DFT results

amorphous multicomponent oxide with In, Ga and Zn cations in a mole ratio of 2:1:1, Ga atom (neighbours O at 1.79, 1.83, 1.85 and 1.89 Å; nearest metal Zn at 3.06 Å), defect-free quenched configuration #5
functional: HSE06 ΔSCF on r2SCAN geometries
remark: not checked against measurements; a learned potential made the glass
core-level Ga 2p binding-energy shift (relative to its element's mean in the defect-free film): -0.25 eV

GaN (wurtzite), Lu content 16.7% of cation sites, unstressed, one Ga₄₀Lu₈N₄₈ SQS, +P to −P along the lowest unconstrained path located, 48 f.u. switched
functional: r2SCAN+rVV10
remark: not checked against measurements
switching barrier: 99.6 meV per formula unit

pristine molybdenum (110) substrate, C atom (in C4H9S; bonded to 3 H and C) of reacted BuSH (split into C4H9S (on Mo) and H (on Mo)), adsorbate coverage of 0.89 per nm²
functional: r2SCAN ΔSCF on r2SCAN+rVV10 geometries
remark: not checked against measurements; other products may be lower
initial-state part of the C 1s shift (relative to C bonded to 3 H and C in gaseous BuSH, after adding the adsorbate-free surface's work function): 0.51 eV

a-InGaZnO₄, In atom (bonded to 4 O and 1 H; to 6 O without the defect; 1.85 Å from the defect) at interstitial H (charge -1; as H on metal; nearest metals Zn at 1.8 Å, In at 1.8 Å, In at 2.6 Å, In at 3.2 Å and Ga at 3.3 Å)
functional: HSE06 on r2SCAN geometries
remark: such values missed their lab check, which had only other elements; a learned potential made the glass; usually not the lowest form at this charge; includes a lasting rearrangement of the glass
quadrupole coupling C_Q of ¹¹⁵In: 156 MHz

the reaction NH3* → NH2* + H* on Mo/N-terminated β-Mo2N(001)
functional: harmonic transition-state theory on optB88-vdW//rev-vdW-DF2
remark: the same calculation in rev-vdW-DF2 missed its lab check on barriers; the program warned about an electronic state
log10 of the forward rate constant in s⁻¹ (200 °C): 2.4
log10 of the forward rate constant in s⁻¹ (300 °C): 4.2
log10 of the forward rate constant in s⁻¹ (400 °C): 5.4

monoclinic HfO₂, interstitial Fe atom (Feᵢ), charge -1, spin 1/2, about C1 symmetry, nucleus: Hf with 7 O at 2.05 to 2.30 Å and 1 Fe at 2.62 Å, 2.62 Å from the atom with the most spin
functional: DD-PBE0 on HSE06 geometries
remark: hardly checked against measurements for such a metal; the orbital term is left out, and may be large; the isotropic part lacks core polarization
isotropic ¹⁷⁷Hf hyperfine coupling a: -19.9 MHz
axial ¹⁷⁷Hf hyperfine coupling b (A∥ = a + 2b): -2.99 MHz

F adatom on a bare Al(111) slab, 0.91 adsorbates per nm²
functional: vdW-DF2
remark: the same calculation in r2SCAN+rVV10 missed its lab check
adsorption energy (negative if bound): -5.35 eV
adsorption energy (against half a free F2 molecule): -4.43 eV

gas-phase dissociation NEt3⁺ → CH3CH2N(CH2)CH2CH3⁺ + CH3, parent molecule: triethylamine
functional: ωB97M-V//ωB97X-D3(BJ)
remark: not checked against measurements
dissociation energy at 0 K: 1.28 eV

phosphosilicate glass (PSG) with P:Si = 1:8 (Si₃₂P₄O₇₄ model), reaction P-O + HF → P-F + H-O of one molecule with one P-O bond, once the molecule has reacted with one 1.58 Å bond between the attacked P (bonded to 4 O) and the leaving O (bonded to 2 P, bond angle 132°), selected for its low transition state
functional: r2SCAN+rVV10
remark: the glass is a bond-switching model
Bader charge of the attacked P: 3.80 e
Bader charge of the leaving O: -1.47 e
Bader charge of the molecule's F: -0.82 e
Bader charge of the transferred H: 0.70 e

an isolated pair of neutral Cs and Pb atoms, lowest electronic state found, relative to the separate atoms
functional: scalar-relativistic MP2
remark: not checked against measurements; lacks spin-orbit coupling, which matters here
interaction energy (2 Å apart): 10.35 eV
interaction energy (2.2 Å apart): 5.040 eV
interaction energy (2.4 Å apart): 2.294 eV
interaction energy (2.6 Å apart): 0.809 eV
interaction energy (2.8 Å apart): -0.324 eV
interaction energy (3 Å apart): -0.953 eV

a-Si₃N₄ slab terminated by NH₂ (4.3 nm⁻²) and NH (4.3 nm⁻²), reaction CHO2* + H2 → HCOOH + H* at a full inhibitor layer of HCOOH (bound by HCOOH + NH2* → CHO2* + NH3; 4.3 per nm²), surface cell area 1.16 nm², p = 10 Pa
functional: transition-state theory on HSE06-D3(BJ)//r2SCAN+rVV10
remark: r2SCAN+rVV10 missed its lab check on layers' densities and losses; its edge-sharing tetrahedra may be unusually reactive; one patch of a glass that a learned potential made; the loss may only thin the layer; the slab has a lower form
log10 of the net rate per site in s⁻¹, ignoring competing reactions (150 °C): -20.6
log10 of the net rate per site in s⁻¹, ignoring competing reactions (250 °C): -16.2
log10 of the net rate per site in s⁻¹, ignoring competing reactions (350 °C): -13.2
log10 of the net rate per site in s⁻¹, ignoring competing reactions (450 °C): -11.1

Hf5ZnSb3 [P63/mcm], r2SCAN structure
functional: PBEsol
product ρλ of resistivity and mean free path (constant mean free path, along a): 26.6 ×10⁻¹⁶ Ω m²
product ρλ of resistivity and mean free path (constant mean free path, along c): 21.3 ×10⁻¹⁶ Ω m²
product ρλ of resistivity and mean free path (constant mean free path, from the conductivity's mean over directions): 24.6 ×10⁻¹⁶ Ω m²

Cl-covered Si(001)-2×1, reaction P(SiH3)3(g) + Cl* → P(SiH3)2* + SiH3Cl(g) (exchange with a surface group; the two bonds swap partners) at a surface Ge atom next to Ge, 2.36 nm² surface cell
functional: r2SCAN+rVV10
remark: not checked against measurements
activation barrier (from the adsorbed state): 0.97 eV
transition-state energy (relative to the separated reactants): 0.66 eV
reverse barrier (from the adsorbed products): 0.63 eV

Pca2₁ ZrO₂ with an uncompensated oxygen-vacancy concentration of 1.56% of the O sublattice, film orientation: (001), biaxial strain: 0%, cell: Zr₃₂O₆₃, single domain, long axis: 1, polarization direction (fluorite reference): 3
functional: r2SCAN
remark: not checked against measurements
elastic constant C11: 355 GPa
elastic constant C22: 380 GPa
elastic constant C33: 363 GPa
elastic constant C23: 122 GPa
elastic constant C13: 103 GPa
elastic constant C12: 138 GPa

gas-phase dissociative electron attachment e⁻ + GeCl2(NHMe2) → GeCl(NHMe2)⁻ (as loosely held pieces) + Cl
functional: r2SCAN-D4//ωB97X-D3(BJ)
remark: not checked against measurements
thermochemical threshold energy at 0 K: 3.57 eV

NH₂/H-terminated Si(100)-(2×1) (one of each per dimer, all NH₂ on the same side of the dimer row), band of the wag of NH2 bonded to Si (mixed with the Si-N stretch of NH2 bonded to Si; the higher in wavenumber of 2 such; one mode per cell) at the reacting site after the step N-H* + MoO2Cl2 → N-MoO2Cl* + HCl, cell area 1.2 nm²
functional: rev-vdW-DF2
remark: not checked against measurements; the product may have lower forms
infrared intensity (per cell, field normal to the surface): 24 km/mol